| crystal | space group | system | method | remark | electron effective mass [electron masses] |
|---|---|---|---|---|---|
| As2S2Se | R3m, rhombohedral | - | r2SCAN+D3(BJ) | - | 0.22 |
| C3H7PO2 | P-1, triclinic | at 3 GPa | AK13 | - | 4.21 |
| ordered inverse spinel Zn2TiO4 | - | - | PBEsol | - | 1.51 |
| PbZrO3 | Amm2, orthorhombic | +1.5% uniaxial strain along [001] | r2SCAN+SOC | - | 0.40 |
| InAl6Sb7 | R3, rhombohedral | on the lattice of InGa6Sb7 | HSE06 | - | 0.29 |
| BiTlF6 | Fm-3m, cubic | - | PBEsol | - | 0.40 |
| Cu2CdSiSeS3 | P1 | - | LDA | - | 0.16 |
| rhombohedral double perovskite Ba2BiTaO6 | - | -1.6% uniaxial strain along [11-20] | PBEsol | doubtful: the cells may differ in a second way, such as a distortion that only some of them made, so their differences needn't come from the stated change | 0.47 |
| MgZrIrIn | F-43m, cubic | - | r2SCAN | - | 1.06 |
| KAuSe | Cmcm, orthorhombic | - | BEEF-vdW | - | 0.67 |
| YAlN2 | C2/m | - | PBEsol | - | 0.32 |
| ordered Mg0.5Zn0.5CN2 | R-3m, rhombohedral | - | mBEEF | - | 0.83 |
| CTe14 | R-3m, rhombohedral | - | LDA | - | 0.17 |
| C6N6O3 | P21, monoclinic | at 2 GPa | HSE06+D3 | - | 2.24 |
| LaLuO3 | P3m1, trigonal | - | PBEsol | - | 1.07 |
| TiSiC2 | R3m, rhombohedral | R3m order with 38% unlike pairs | rSCAN | doubtful | 0.96 |